{"compound": "SrBiO2Cl", "space_group": "Cmcm", "system": "T/K = 600", "method": "DFT-r2SCAN", "cubic forces at classical thermal displacements percent of harmonic": 23, "four phonon percent of heat carrying phonons scattering": 19, "tunnelling percent of conductivity": 14}